Calculated properties

Task: estimate the r²SCAN+rVV10 result for the antipolar Pbca phase of ZrO₂ with 6.25% Ti substitution on the cation sublattice (clamped to the polar phase's (111) plane at -1% biaxial strain, in its own lowest orientation, one quasi-random Zr30Ti2O64 cell).
Answer: effective coordination of Ti atoms 6.4, d_mean(Ti), bond length 2.040 Å, effective coordination of Zr atoms 6.8, d_mean(Zr), bond length 2.142 Å, effective coordination of O atoms 3.4 and d_mean(O), bond length 2.132 Å

Task: estimate the r²SCAN+rVV10 result for a rutile cell of 8 TiO₂ formula units with 1 Ti replaced with Al and 1 H inserted interstitially (lowest arrangement found, (110) film clamped to the lattice of RuO2, space group P1) (remark: not checked against measurements).
Answer: Ti-site ECoN 5.4, maximum deviation of titanium from its ideal crystallographic position 0.25 Å, maximum deviation of oxygen from its ideal crystallographic position 0.21 Å, average bond length at the H sites 0.981 Å, shortest H bond length 0.981 Å and H-site ECoN 1

Task: estimate the r²SCAN+rVV10 result for polar orthorhombic (Pca21) ZrO2 with Ti on 12.5% of the cation sites ((001) film at 0% biaxial strain, one quasi-random Zr28Ti4O64 cell).
Answer: effective coordination of Ti atoms 5.8, d_mean(Ti), bond length 2.000 Å, effective coordination of Zr atoms 6.7, d_mean(Zr), bond length 2.139 Å, effective coordination of O atoms 3.3 and d_mean(O), bond length 2.117 Å

Task: estimate the r²SCAN+rVV10 result for perovskite BaTiO3 ((110) film at -2% biaxial strain, space group Amm2) (remark: not checked against measurements).
Answer: Ti-site ECoN 5.4, maximum deviation of titanium from its ideal crystallographic position 0.16 Å and maximum deviation of oxygen from its ideal crystallographic position 0.02 Å